W (110), bare, inhibitor layer of hexamethyldisilazane (bound by SiMe3(NHSiMe3) → Si2C6H18N* + ½ H2), 0.7 molecules per nm² in a 1.48 nm² surface cell by r2SCAN+rVV10 -> fraction of the surface covered by the molecules' van der Waals spheres 0.34, diameter of the widest opening 6.7 Å, mean height of the molecules' top atoms above the surface 6.0 Å
amorphous Al2O3 with 7.2 OH per nm², inhibitor layer of (dimethylamino)dimethyl(octyl)silane (bound by SiMe2(nOct)(NMe2) + H* → SiC10H23* + C2H7N), 1.11 nm² cell, 0.9 molecules per nm² by r2SCAN+rVV10 (remark: one patch of a glass that a learned potential made; the slab has a lower form) -> fraction of the surface covered by the molecules' van der Waals spheres 0.63, diameter of the widest opening 4.0 Å, mean height of the molecules' top atoms above the surface 3.6 Å